DFT results

At the r²SCAN+D3(BJ) level, Ti2Pt3S4Se6 in P3m1 (external pressure of 4 GPa) shows a calculated Eg of 0.00 eV.